With PBE+D3, we obtain for 2H-carborundum (space group No. 186) (remark: doubtful: it includes the strain energy of another functional's geometry) a relative energy vs. the P3m1 polymorph of 3.01 meV/atom.